Crystal	System	Theory	Bader charge on Cu for defect charge state q = -2 [e]
luzonite AlGa3As4	Cu substituting for Ga, chemically ordered alloy	r2SCAN	0.20